First-principles data

According to GLLB-SC, MgPbS2 (space group Pmmn) has a directionally averaged hole effective mass (harmonic mean) of 0.443 m_0.